DFT results

compound  symmetry  system  method  calculated smallest direct gap [eV]  experiment
WMo2S6  Cm  uniaxial ε_[010] = +1.5%, ε⊥ = 0  HSE06@PBE  1.774  -
CuBiNF  P3m1  -  HSEsol  1.396  -
Li2CdSiS4  I-4  uniaxial ε_[001] = -3%, ε⊥ = 0  HSE06@PBE  4.430  unstrained Li2CdSiS4 (orthorhombic, Pmn21): band gap = 3.76 eV
Pb5Zr3Ti2O15  Cm  +2% uniaxial strain along [100]  PBE0  4.618  -
ordered Ge0.125Si0.875  Amm2  uniaxial ε_[001] = +1%, ε⊥ = 0  HSE06  1.361  -
h-scandium nitride  P63/mmc  -  PBE  1.162  ScN (rock-salt, Fm-3m): smallest direct gap = 2.1 eV
Mg3Zn2O5  R-3m  -  HSE06  4.428  -
SnZnO2  P4mm  -  vdW-DF-C09  1.606  -